Simulation summary

Within optB86b-vdW on r²SCAN geometries, Mg migration by the vacancy mechanism in ScAl (Pm-3m) (on Sc's site, paired with a vacancy of Sc) (remark: the same calculation in r2SCAN missed its lab check; the whole cell distorts, so it may depend on the cell's size; an upper bound) is found to have an activation energy for diffusion with a frozen-in vacancy concentration of 1.51 eV.
Within optB86b-vdW on r²SCAN geometries, vacancy-assisted antimony migration in Ta₂N (P-31m, no. 162) (substituting for Ta, as a complex with a vacant Ta site) (remark: the same calculation in r2SCAN missed its lab check) is found to have an activation energy for diffusion with a frozen-in vacancy concentration of 2.81 eV.
Within PBEsol on r²SCAN geometries, Os migration by the vacancy mechanism in Nb4N3 (I4/mmm) (on Nb's site, paired with a vacancy of Nb) (remark: the same calculation in r2SCAN missed its lab check) is found to have an activation energy for diffusion with a frozen-in vacancy concentration of 3.08 eV.
Within PBEsol on r²SCAN geometries, Al migration by the vacancy mechanism in HfC (Fm-3m) (on C's site, paired with a vacancy of C) (remark: the same calculation in r2SCAN missed its lab check) is found to have an activation energy for diffusion with a frozen-in vacancy concentration of 2.81 eV.